When the band of the Al-N stretch of NH2 bonded to Al (2 modes per cell) at the reacting site before the step N-H* + SiMe3(NMe2) → N-SiMe3* + HNMe2 on AlN(10$\bar{1}$0) passivated with one NH$_{2}$ group on every outermost Al and one H atom on every outermost N (slab model with a cell area of 0.9 nm²) is calculated with rev-vdW-DF2, the harmonic wavenumber (intensity-weighted mean) is 707 cm-1.
We ran HISS on a Si vacancy with added H near the interface of pseudomorphic Si0.75Ge0.25 on Si(001) (3.4 Å on the silicon side of interface no. 1) (remark: one site in one model; a nearby site is lower; a lower state of another sort isn't counted; not checked against measurements) and found that its passivation reaction energy (negative if exothermic) exchanging atoms with H2 molecules (Fermi level at mid-gap of Si0.75Ge0.25) is -1.12 eV.
We ran PBEsol on Rh(111)-supported Zn2 cluster (energetically preferred flat adsorption geometry) and found that its shortest Zn-Zn distance within the cluster is 2.72 Å, its shortest distance to a surface Rh atom is 2.49 Å, its net Bader charge on the cluster is 0.58 e, its net Hirshfeld spin moment on the cluster is 0.0 μB and its adhesion energy against the free cluster frozen in this shape (positive if bound) is 3.96 eV.
When an N atom (bonded to 2 C and Si) of intact adsorbed SiH3(NiPr2) on bare (001) surface of C54-TiSi$_{2}$ (coverage = 0.64/nm2) is calculated with PBEsol ΔSCF on r2SCAN+rVV10 geometries (remark: its lab check passed, but had no case like this; the thin slab distorts; the surface is metastable, as it has a lower form; a bond of the surface opens), the core-level N 1s binding energy (from the Fermi level, calibrated to one measured line) is 398.15 eV.
We ran BEEF-vdW on rescaled rev-vdW-DF2 geometries on Al-terminated Al$_{3}$Ti(110) with subsurface interstitial C (1.4 C atoms/nm², lowest-energy site within 2.15 Å below the surface) (remark: the same calculation in rev-vdW-DF2 missed its lab check on pure metals) and found that its absorption energy (C taken from gaseous CH4 minus 2 H2, negative if exothermic) is 1.34 eV and its energy relative to C on the surface is -0.95 eV.
We ran HSE06 on a Sc–Ti defect pair (Sc$_\text{Hf}$–Ti$_\text{Hf}$) in o-hafnium oxide in Pca2$_{1}$ (charge 0, spin 1/2, about C1 symmetry, nucleus: Hf with 7 O at 2.03 to 2.26 Å, 4.65 Å from the atom with the most spin) (remark: a lower, rearranged state exists; the electron may be partly the host's own) and found that its net spin on the atom (in its Voronoi cell) is 0.001 electrons.
We ran r²SCAN on Al on Si's site next to Pt on Si's site in diamond cubic Si in Fd-3m (net spin 1 μB at charge 0 and 0 μB at charge -1) (remark: the spin is unsure; such values missed their lab check) and found that its relaxation energy (charge 0, from the geometry of charge -1) is 0.13 eV, its Huang Rhys factor (charge 0, from the geometry of charge -1) is 9.3, its effective phonon energy (charge 0, along the 0/-1 configuration coordinate) is 14 meV, its relaxation energy (charge -1, from the geometry of charge 0) is 0.14 eV, its Huang Rhys factor (charge -1, from the geometry of charge 0) is 9.5 and its effective phonon energy (charge -1, along the 0/-1 configuration coordinate) is 15 meV.
When a Hf–Zr defect pair (Hf$_\text{Si}$–Zr$_\text{Si}$) in alpha-quartz silica (charge -1, spin 1/2, about C1 symmetry, nucleus: O with 2 Si at 1.61 to 1.62 Å, 3.58 Å from the atom with the most spin) is calculated with HSE06 (remark: a lower, rearranged state exists), the principal ¹⁷O hyperfine value (smallest in size) is -13.0 MHz, the principal ¹⁷O hyperfine value (middle in size) is -13.1 MHz, the principal ¹⁷O hyperfine value (largest in size) is -16.3 MHz and the core-polarization part of the isotropic ¹⁷O hyperfine coupling is 0.44 MHz.
When a Ge–Zn defect pair (Ge$_\text{Ga}$–Zn$_\text{Ga}$) in β-gallium oxide (lowest-energy structure taken separately for each charge) is calculated with HSE06 (remark: not checked against measurements), the transition level above valence band (+1/0) is 0.72 eV, the pressure coefficient of the transition level's height above the valence band (+1/0) is -10 meV/GPa and the pressure coefficient of the transition level's depth below the conduction band (+1/0) is 56 meV/GPa.
We ran HSE06-D3(BJ)//r2SCAN+rVV10 on the etch step (*N)2(*NH)SiF + HF(g) + NH3(g) → (*N)(*NH)SiF2 + *NH + NH3(g) (HF breaking the Si-N back bond (to *N), with NH3 as the proton's relay) on amorphous Si$_{3}$N$_{4}$ slab bearing 4.3 NH$_{2}$ and 4.3 NH per square nanometer of surface (site: Si, initial bonds: F 1.61 Å, N 1.70 Å, N 1.78 Å, N 1.82 Å, bond broken: 1.78 Å, cell area: 1.16 nm²) (remark: r2SCAN+rVV10 missed its lab check on barriers; a higher saddle may lie on the way; its edge-sharing tetrahedra may be unusually reactive; one patch of a glass that a learned potential made; one site of one small amorphous model; other bonds change too; the saddle covers only part of the step; the surface is metastable, as it has a lower form) and found that its activation barrier (from an intermediate) is 2.16 eV, its transition-state energy (relative to the separated reactants) is -0.20 eV and its reverse barrier (from an intermediate) is 1.66 eV.
When gaseous SnOBr (name: bromooxotin) is calculated with binary-encounter-Bethe (BEB) theory on G0W0 levels//ωB97X-D3(BJ) (remark: this method missed its lab check), the peak total electron-impact ionization cross section is 9.83 Å².
When the ligand transfer F* + MoO2Cl2 → Cl* + MoO2FCl, which hands Cl to a top Zn atom (originally bonded to 4 F and 1 O) on fluorinated wurtzite ZnO (10$\bar{1}$0) surface with an F coverage of 11.9 nm⁻² (in-plane supercell area: 1.34 nm2) is calculated with HSE06-D3(BJ)//r2SCAN+rVV10 (remark: not checked against measurements; includes a rearrangement after desorption; other bonds change too; the surface is metastable, as it has a lower form), the desorption energy of the gaseous product is -0.01 eV.
When an O atom (bonded to 2 In, 1 Ga and 1 Zn; 2.85 Å from the defect) at an O vacancy with two H 3.6 and 3.9 Å away (charge +2; as one H on metal and a hydroxyl; the missing O was bonded to 1 In and 3 Zn; the metals nearest to the vacant site are Zn at 1.7 Å, Zn at 2.2 Å, Zn at 2.2 Å, In at 2.5 Å and Zn at 3.0 Å) in amorphous mixed oxide of indium, gallium and zinc in the atomic proportions 2:1:3 is calculated with LAK on r2SCAN geometries (remark: such values missed their lab check; a learned potential made the glass), the quadrupole coupling C_Q of ¹⁷O is 1.29 MHz.
When adsorbed CH$_{3}$OH on Ru(0001) with preadsorbed CH$_{3}$ at 5.9 per nm² (periodic surface cell of 1.02 square nanometres) is calculated with rev-vdW-DF2, the net Bader charge on the adsorbate is 0.01 e, the work function change on adsorption is -0.17 eV and the highest harmonic wavenumber of the adsorbate is 3506 cm-1.
We ran HISS on interstitial H in the Al$_{2}$O$_{3}$/Ge(001) interface region (0.3 Å into the Ge from interface 2, the lower (001) face of Ge against Al2O3, bonded to 1 O at charge +1, bonded to 1 O at charge -1) (remark: one site in one model; its rebonding leaves an atom further out short of a bond; the H stays a proton, with its electrons on the stack's own atoms; its depth differs with its charge; the same calculation in HSE06 missed its lab check) and found that its effective correlation energy U (charge 0) is -3.87 eV.
When the band of the skeletal bend at N bonded to two C and two Mo (mixed with the antisymmetric Mo-N stretch of N bonded to two C and two Mo; the lower in wavenumber of 2 such; one mode per cell) at the reacting site after the step SiMe3(NMe2) → SiMe3* + NMe2* on clean Mo(110) surface (slab model with a cell area of 1.1 nm²) is calculated with rev-vdW-DF2 (remark: not checked against measurements; the product may have lower forms), the infrared intensity (per cell, field normal to the surface) is 0.0 km/mol.
We ran r2SCAN+rVV10 on an unsupported 6-cation-layer HfO$_{2}$ ($\bar{1}$11) slab cleaved from the monoclinic P21/c phase (bare, 1 Si_Hf per 44 Å² cell, dopants in the middle layers) (remark: not checked against measurements) and found that its mean change on doping in the bond vectors of cation layer 1 (counted from the surface, mean of both faces) is 0.07 Å, its mean change on doping in the bond vectors of cation layer 2 (counted from the surface, mean of both faces) is 0.11 Å and its mean change on doping in the bond vectors of cation layer 3 (counted from the surface, mean of both faces) is 0.22 Å.
We ran HSE06 (relaxed in HSE06) on a substitutional chlorine impurity (Cl_O) in amorphous InGaZnO$_{4}$ (O site with d(O–Ga) = 1.82 Å and d(O–In) = 2.10, 2.11 Å in the defect-free cell) (remark: a learned potential made the glass; not checked against measurements; one site in one model) and found that its Fermi level, counted upwards from the conduction band minimum, at which the ion takes two electrons and parts into a neutral O vacancy and a distant ion (charge +1) is 0.73 eV.
When an In atom (bonded to 6 O; 3.09 Å from the defect) at interstitial H (charge +1; as a hydroxyl; nearest metals Ga at 2.4 Å, In at 2.6 Å, In at 2.7 Å, In at 2.9 Å and In at 3.1 Å) in a-In-Ga-O (cation ratio In:Ga = 3:1) is calculated with LAK on r2SCAN geometries (remark: such values missed their lab check, which had only other elements; a learned potential made the glass), the quadrupole coupling C_Q of ¹¹⁵In is -162 MHz.
We ran HSE06 at r2SCAN's lattice on an In–Mg defect pair (In$_\text{Ga}$–Mg$_\text{Ga}$) in wurtzite gallium nitride (charge -1, Cs symmetry, local vibrational mode: the 2nd highest of 3, in a phonon gap) (remark: its lab check passed, but had no case like this) and found that its harmonic wavenumber is 370 cm-1.
When an ordered monolayer of the sulfonic acid C18H38O3S (R-SO3H → RSO3* + H*, R = octadecyl, H* on a surface anion) on bare rutile GeO$_{2}$(110) (3.74 × 10¹⁴ molecules/cm², 2 per cell) is calculated with rev-vdW-DF2 (remark: this kind of calculation missed its lab check; sensitive to the slab's thickness), the monolayer thickness (from the uncoated surface's top atom to the molecules', not counting H) is 17.1 Å.
When a B interstitial (B$_\text{i}$) in wurtzite beryllium oxide (charge state +3, free-carrier scattering neglected, directionally averaged) is calculated with PBEsol (partly with r2SCAN force constants) + T-matrix and Boltzmann transport (remark: the same calculation in r2SCAN missed its lab check on dopants that give free carriers; the defect's scattering is probably a little low), the threshold defect concentration (lowering the lattice thermal conductivity at 300 K by 10%) is 5.3e+18 cm⁻³ and the threshold defect concentration (lowering the lattice thermal conductivity at 300 K by 50%) is 6.5e+19 cm⁻³.
When the 16-formula-unit cell of α-PbO$_{2}$-phase TiO$_{2}$ containing 2 Ga and 1 W in place of Ti atoms (most stable arrangement identified, cell fully relaxed at 0 GPa) is calculated with r2SCAN+rVV10 (remark: this method missed its lab check; these methods wrongly put other TiO2 phases below rutile; the α-PbO2-type cell's phonons weren't tested), the energy relative to the rutile phase is -15.4 meV per formula unit.
We ran HSE06 ΔSCF on r2SCAN geometries on a metal with a share of the trapped electrons at interstitial H (charge -1; with two electrons trapped on metals) in amorphous In-Ga-Zn oxide (In:Ga:Zn = 1:4:1) (remark: not checked against measurements; a learned potential made the glass; without the cell's charged background, about 0.2 eV higher per unit of positive charge; some sites may ionize in a larger cell; most sites include a lasting rearrangement of the glass; most sites are probably less stable than at charge +1) and found that its core-level Ga 2p binding-energy shift (relative to its element's mean in the defect-free film, mean over 17 sites where that is Ga) is -0.57 eV, its core-level Ga 2p binding-energy shift (relative to its element's mean in the defect-free film, lowest of 17 sites where that is Ga) is -1.24 eV and its core-level Ga 2p binding-energy shift (relative to its element's mean in the defect-free film, highest of 17 sites where that is Ga) is 0.08 eV.
We ran r2SCAN with HSE06 band edges on a Pd interstitial (Pd$_\text{i}$) in ferroelectric lithium niobate in R3c (remark: a lower state may be missing; a further charge may be stable; the guest may have taken a host atom's site) and found that its highest stable charge is 4 e and its lowest stable charge is 0.00 e.
When the aqueous oxidation of the Ge-Ge bond of GeH(SiH3)2-GeH3 (a cluster model of SiGe) by peracetic acid (3 further explicit waters, etchant at 1 mol/L, one-step oxidation) is calculated with ωB97M-V/SMD//B3LYP-D4 (remark: this method missed its lab check; probably too high, as this functional overestimates saddles with a long O-O bond), the electronic energy of the transition state relative to the separated reactants (2 Ge-O bonds form, Ge-Ge breaks, O-O breaks and H transfer) is 106.8 kJ/mol.
When Si–Si bond rupture in aqueous medium with F⁻ as the etching species (silicon represented by the cluster SiH$_{2}$(SiH$_{3}$)–SiH$_{3}$) (extra explicit waters: 6, etchant: 1 M, mechanism: associative) is calculated with r2SCAN-D4/SMD//B3LYP-D4 (remark: this method missed its lab check), the Gibbs energy barrier at 25 °C (largest rise from the reactants or any minimum reached first) is 110.8 kJ/mol and the log10 of the Eyring rate per bond in s⁻¹ (25 °C, 1 mol/L of etchant) is -6.6.
When a Mg–F defect pair (Mg$_\text{Si}$–F$_\text{i}$) in 4H-silicon carbide in P6$_{3}$mc (4H polytype, charge 0, spin 1/2, on the quasi-cubic site of Si, about Cs symmetry, nucleus: C with 4 Si at 1.86 to 1.89 Å, 2.92 Å from the atom with the most spin, mean of 2 alike) is calculated with DD-PBE0 on HSE06 geometries, the isotropic ¹³C hyperfine coupling a is 5.06 MHz, the axial ¹³C hyperfine coupling b (A∥ = a + 2b) is 2.44 MHz and the net spin on the atom (in its Voronoi cell) is 0.018 electrons.
When the reaction CCHCHO* + O* → CCHCO* + OH* on Pt(111) is calculated with r2SCAN+rVV10//rev-vdW-DF2 (remark: the same calculation in rev-vdW-DF2 missed its lab check), the activation barrier from the separately adsorbed reactants is 1.55 eV.
We ran r2SCAN+rVV10//rev-vdW-DF2 on Ni(PF$_{3}$)$_{4}$* on Al/Ni-terminated NiAl(110) (remark: the same calculation in rev-vdW-DF2 missed its lab check on binding energies) and found that its harmonic free energy of adsorption at 10 Pa (200 °C) is 0.80 eV, its harmonic free energy of adsorption at 10 Pa (300 °C) is 1.06 eV and its harmonic free energy of adsorption at 10 Pa (400 °C) is 1.32 eV.
We ran HSE06 on monoclinic (P21/c) HfO$_{2}$ with Se on 1.56% of the anion sites (Hf$_{32}$O$_{63}$Se supercell, zero stress) (remark: not checked against measurements) and found that its mean optical permittivity is 4.40.
When the etch step (*Ge)2(*GeH)Ge(OCH3) + H2O(g) → (*Ge)2Ge(OCH3)(OH) + *GeH2 (H2O breaking the Ge-Ge dimer bond) on dimerized Ge(100)-(2×1) with one terminal Ge-H bond per dimer atom (lateral cell size: 1.28 nm²) is calculated with r2SCAN+rVV10 (remark: its k-points omit Γ, so the gap may be too wide), the calculated gap of the thin slab with its surface states (before the step) is 1.38 eV, the calculated gap of the thin slab with its surface states (at the transition state) is 1.37 eV and the calculated gap of the thin slab with its surface states (with the products adsorbed) is 1.47 eV.